Calculated properties

* the aqueous cleavage of the Sn-O bond of Sn(OH)3-OSn(OH)3 (a cluster model of SnO2) by OH⁻, 4 further explicit waters, etchant at 1 mol/L, hydrolysis: PBE0-D3(BJ)/SMD//B3LYP-D4 (remark: this method missed its lab check; the metal has fewer neighbors than in many solids, so may react far more easily than its film; the metal may hold too few waters; ωB97M-V's barriers on metals are below measured ones; forms with a further bridge, which can be much lower, were left out) Gibbs energy barrier at 25 °C (largest rise from the reactants or any minimum reached first) 39.9 kJ/mol, log10 of the Eyring rate per bond in s⁻¹ (25 °C, 1 mol/L of etchant) 5.8
* InCl2(H2O)-SbH2 + H2O2 reaction in water (In–Sb bond oxidation, cluster model of InSb), 3 extra explicit H2O, [etchant] = 1 M, multistep oxidation pathway: LC-ωPBE-D3(BJ)/SMD//B3LYP-D4 (remark: this method missed its lab check; B3LYP-D4 and ωB97M-V disagree, so the saddle may be misplaced; the metal has fewer neighbors than in many solids, so may react far more easily than its film; the metal may hold too few waters; ωB97M-V's barriers on metals are below measured ones) Gibbs energy barrier at 25 °C (largest rise from the reactants or any minimum reached first) 137.4 kJ/mol, log10 of the Eyring rate per bond in s⁻¹ (25 °C, 1 mol/L of etchant) -11.3
* Si–N bond rupture upon H3PO4 attack on the silicon nitride model compound Si(NH2)2F-N(SiH3)2 in aqueous media, 3 additional explicit water molecules, 1 M etchant, associative mechanism: r2SCAN-D4/SMD//B3LYP-D4 (remark: this method missed its lab check; probably overstates the barrier, as another protonated group would leave first; ωB97M-V's Si-N barriers are far below those from measured etch rates) Gibbs energy barrier at 25 °C (largest rise from the reactants or any minimum reached first) 33.5 kJ/mol, log10 of the Eyring rate per bond in s⁻¹ (25 °C, 1 mol/L of etchant) 6.9
* the aqueous oxidation of the Ge-H bond of GeH(GeH3)2-H (a cluster model of germanium) by HOCl, 3 further explicit waters, etchant at 1 mol/L, one-step oxidation: r2SCAN-D4/SMD//B3LYP-D4 (remark: this method missed its lab check; B3LYP-D4 and ωB97M-V disagree, so the saddle may be misplaced; ωB97M-V's barriers for Ge and SiGe are far above those from measured etch rates) Gibbs energy barrier at 25 °C (largest rise from the reactants or any minimum reached first) 66.2 kJ/mol, log10 of the Eyring rate per bond in s⁻¹ (25 °C, 1 mol/L of etchant) 1.2